First-principles data

Crystal	Case	Theory	Remark	Jump distance [Å]	Maximum displacement of any glass atom between the initial and final states of the hop [Å]	Single-hop migration barrier from the shallower site (coarser settings) [eV]	Diffusion barrier of that individual hop from its more stable site, with coarser settings [eV]
amorphous-phase As2Se3	one CH4 molecule, at one cell's bottleneck, in a ring of 6 As and 5 Se atoms, centred 2.08 Å from the nearest atom of the undisturbed glass, closest contact H to As 2.60 Å	r2SCAN+rVV10	a learned potential made the glass; one of the path's saddles is unconfirmed, so the barrier may be too low; a lower path may be missing	4.8	1.5	0.42	0.84
amorphous SiOₓ with x = 1.75 (modelled as Si40O70)	one triplet O2 molecule, at one cell's bottleneck, in a ring of 7 Si and 6 O atoms, centred 2.16 Å from the nearest atom of the undisturbed glass, closest contact O to O 2.48 Å	r2SCAN+rVV10	the glass is a bond-switching model; the search can miss sites where the gas takes an electron or reacts	5.9	0.1	1.00	1.15